perovskite SrTiO3 with 4 Ca for Sr in 8 formula units, one quasi-random cell, (111) film at +2% biaxial strain, space group P1 by DFT (LDA) (remark: not checked against measurements) -> average in-plane stress (tensile positive) 6.7 GPa